The (100) surface of SnPb2CGe2 (I-4m2) (t_film = 4.2 Å) was studied in PBE (remark: doubtful), where its workfunction equals 4.36 eV.
A film, in (111) orientation, of AuIn2 (about 11 Å thick, with aluminum in place of the outermost indium) was studied in r2SCAN, where its workfunction equals 4.36 eV.
Within PBEsol, the (110) surface of B2 TiZn (Pm-3m) (t_film = 11.0 Å) is found to have a workfunction of 4.40 eV.
Within PBEsol, the (11-20) surface of FeCo2Ni4 (R-3m) (3.7 Å film) is found to have a workfunction of 4.54 eV.
The (010) surface of AuCuSb (Pmm2) (6.3 Å film) was studied in r2SCAN, where its workfunction equals 4.66 eV.
The (010) surface of Pd2GeSi (P21/m) (t_film = 7.0 Å) was studied in PBE, where its workfunction equals 4.50 eV.
Within PBEsol+D3(BJ), the (100) surface of LiCu3 (I4/mmm) (9.1 Å film) is found to have a workfunction of 3.87 eV.
Within PBEsol, the (11-20) surface of TiMoN2 (P-6m2) (t_film = 3.5 Å) is found to have a workfunction of 3.74 eV.
An isolated sheet of TiSTe (biaxially strained in-plane by +1%) was studied in PBE (remark: doubtful), where its workfunction equals 5.00 eV.
Within PBEsol, the (001) surface of B31 manganese phosphide (t_film = 5.9 Å) is found to have a workfunction of 5.09 eV.
The (11-20) surface of TaSiC2 (P63mc) (t_film = 6.4 Å) was studied in PBE, where its workfunction equals 3.96 eV.
The (110) surface of LaIrP (I41md) (t_film = 4.4 Å) was studied in optB88-vdW, where its workfunction equals 3.14 eV.